First-principles data

When the monoclinic Ca2Pt2GaSn3 (010) surface (space group #8) (6.6 Å thick) is calculated with hybrid DFT (HSE06), the density of states within about 0.2 eV of the Fermi level is 0.395 states/eV per atom.